ZnGaInO4 (space group P2/m, monoclinic), (Zn_Ga–N_O) defect complex, alloy with ordered site occupancy | r²SCAN (remark: the host may rearrange around N_O–Zn_Ga(+2)) | metastable trap level E_t − E_v (+2/+1) 0.73 eV
wurtzite BeO (space group P63mc), F on O's site | HSE06 (remark: some electrons of F_O(-3) may be the host's own) | metastable trap level E_t − E_v (−2/−3) 8.40 eV | metastable trap depth E_c − E_t (−2/−3) 1.18 eV
cubic Y2O3 (space group Ia-3), F on O's site next to N on O's site | r²SCAN | metastable trap level E_t − E_v (+4/+3) 0.10 eV | metastable trap level E_t − E_v (+3/+2) 0.88 eV | metastable trap level E_t − E_v (+2/+1) 0.38 eV
monoclinic HfO2 (space group P2_1/c, monoclinic), (Sc_Hf–Al_Hf) defect complex | HSE06 (remark: the host may rearrange around Al_Hf–Sc_Hf(0)) | metastable acceptor ionization energy (0/−1) 1.90 eV | metastable trap depth E_c − E_t (0/−1) 3.78 eV
monoclinic ZrO2 (space group P2_1/c, monoclinic), (Sc_Zr–Sc_Zr) defect complex | r²SCAN | metastable acceptor ionization energy (0/−1) 0.66 eV | metastable trap level E_t − E_v (−1/−2) 0.31 eV
HfSiO4 (space group I4_1/amd, tetragonal), (H_i–N_O) defect complex | r²SCAN | metastable trap level E_t − E_v (+3/+2) -0.62 eV | metastable trap level E_t − E_v (+2/+1) 0.09 eV | metastable trap level E_t − E_v (+1/0) 0.45 eV
β-Si3N4 (space group P63/m), B on Si's site next to a vacancy of N | r²SCAN (remark: B_Si–v_N(-2) has rearranged away from the named sites) | metastable trap level E_t − E_v (−1/−2) 3.93 eV
alpha-quartz SiO2 (space group P3221), Hf on Si's site next to interstitial Na | r²SCAN | metastable trap level E_t − E_v (+1/0) 5.89 eV